{"formula": "Mo(110), with half a layer of O in threefold hollows (2×1)", "case": "one impact of a neutral 25 eV Kr atom, incident along the normal, on a line that passes 0.97 Å from Mo 0.1 Å below the top and 1.70 Å from Mo at the top, slab at 0 K", "xc": "RPBE molecular dynamics", "remark": "not checked against measurements; one trajectory, not a mean", "maximum depth d_max of Kr below the topmost host atom (negative above it) [angstrom]": -0.95, "max. target-atom recoil energy [eV]": 9.44}